DFT results

[r2SCAN] monoclinic Zn2MgSe3 (#9): theoretical density = 4.55 g cm⁻³, energy relative to competing phases = 12 meV per atom, cohesive energy = 3.08 eV per atom
[r2SCAN] AlP3N6 (Ia-3): net magnetic moment μ = 0.0 μB per atom
[r2SCAN+rVV10] orthorhombic AlH2SBr3 (#31): atomic volume = 24 Å³/atom
[r2SCAN+U] cubic ZnCu3O4 (#218): calculated VBM–CBM gap = 1.3 eV